DFT results

Ir₄Sb₉As₃ (R3, rhombohedral) by r2SCAN with spin-orbit coupling -> r2SCAN spin splitting at the conduction band minimum 29 meV, r2SCAN VBM valley splitting 0.000 meV
LuMoC₂ (P6₃/mmc, hexagonal) by r2SCAN with the coupling to phonons -> Sommerfeld constant γ from r2SCAN 10.14 mJ/(mol K²)
VSe (P6₃/mmc, hexagonal) by r²SCAN -> net magnetic moment μ 0.00 μB per atom
LiMg₂AlS₄ (I4̄2m, tetragonal) by r²SCAN -> formation energy from the elements -1.56 eV atom⁻¹